Calculated properties

With r²SCAN+rVV10 with HSE06 band edges, we obtain for a film of P42/mnm TiO2 (110) on P4/nbm BaAl2Te4 (100) a VBO (TiO2 − BaAl2Te4) of -2.59 eV and a CBO (TiO2 − BaAl2Te4) of -1.23 eV.
With r²SCAN+rVV10, we obtain for I-42d AgInS2(110) on P-4m2 AlInP2(100) [zincblende (110)], fit 3 (remark: this method missed its lab check) a VBO (AgInS2 − AlInP2) of -0.10 eV and a CBO (AgInS2 − AlInP2) of -1.12 eV.
Calculations on F-43m BeS(110) on Fd-3m Gd2Ti2O7(110) with r²SCAN+rVV10 with HSE06 band edges (remark: 4f levels left out) yield a VBO (BeS − Gd2Ti2O7) of 1.01 eV and a CBO (BeS − Gd2Ti2O7) of 0.60 eV.
With r²SCAN+rVV10 with HSE06 band edges, we obtain for I-42d CuGaSe2(110) on Pnma LaGaO3(100) a VBO (CuGaSe2 − LaGaO3) of 3.23 eV and a CBO (CuGaSe2 − LaGaO3) of -0.91 eV.
With r²SCAN+rVV10 with HSE06 band edges, we obtain for a film of I-42d ZnSnP2 (110) on F-43m ZnS (110) (remark: not checked against measurements) a VBO (ZnSnP2 − ZnS) of 1.21 eV and a CBO (ZnSnP2 − ZnS) of -0.47 eV.
With r²SCAN+rVV10 with HSE06 band edges, we obtain for Fm-3m RbCl(100) on Pbam Pb3O4(100) a VBO (RbCl − Pb3O4) of -1.13 eV and a CBO (RbCl − Pb3O4) of 3.42 eV.
Calculations on a film of F-43m AlSb (110) on P42/mnm SnO2 (110) with r²SCAN+rVV10 with HSE06 band edges yield a VBO (AlSb − SnO2) of 2.42 eV and a CBO (AlSb − SnO2) of 1.12 eV.
With r²SCAN+rVV10 with HSE06 band edges, we obtain for Pm-3m BaSnO3(100) on F-43m CdSe(110) a VBO (BaSnO3 − CdSe) of -1.97 eV and a CBO (BaSnO3 − CdSe) of -0.78 eV.
With r²SCAN+rVV10 with HSE06 band edges, we obtain for a film of R3m InSe (0001) on Amm2 BaTiO3 (100) a VBO (InSe − BaTiO3) of 1.76 eV and a CBO (InSe − BaTiO3) of -0.63 eV.
With r²SCAN+rVV10 with HSE06 band edges, we obtain for a film of C2/m As2Te3 (001) on I-42d CuGaS2 (110) a VBO (As2Te3 − CuGaS2) of 0.56 eV and a CBO (As2Te3 − CuGaS2) of -0.96 eV.
Calculations on a film of Cmce LaOS (201) on I-42d MgGeAs2 (001) with r²SCAN+rVV10 with HSE06 band edges yield a VBO (LaOS − MgGeAs2) of -0.68 eV and a CBO (LaOS − MgGeAs2) of 0.32 eV.
With DFT-HSE06, we obtain for a film of I-42d ZnSnP2 (110) on I-42d ZnSiAs2 (110) (remark: not checked against measurements) a VBO (ZnSnP2 − ZnSiAs2) of -0.18 eV and a CBO (ZnSnP2 − ZnSiAs2) of -0.15 eV.
Calculations on P42/mnm SnO2(100) on P-31m CaSb2O6(11-20) with r²SCAN+rVV10 with HSE06 band edges yield a VBO (SnO2 − CaSb2O6) of 0.07 eV and a CBO (SnO2 − CaSb2O6) of -1.89 eV.
Calculations on a film of I-42d MgGeP2 (110) on I-42d MgGeAs2 (110) with r²SCAN+rVV10 with HSE06 band edges (remark: not checked against measurements) yield a VBO (MgGeP2 − MgGeAs2) of -0.54 eV and a CBO (MgGeP2 − MgGeAs2) of 0.03 eV.
Calculations on a film of Fm-3m NdN (100) on Fm-3m SrSe (100) with r²SCAN+rVV10 with HSE06 band edges (remark: 4f levels left out) yield a VBO (NdN − SrSe) of 1.95 eV and a CBO (NdN − SrSe) of -0.50 eV.
With r²SCAN+rVV10 with HSE06 band edges, we obtain for a film of Cm InGa3N4 (010) [wurtzite (11-20)] on P-4m2 AlInAs2 (100) [zincblende (110)] a VBO (InGa3N4 − AlInAs2) of -1.04 eV and a CBO (InGa3N4 − AlInAs2) of -0.25 eV.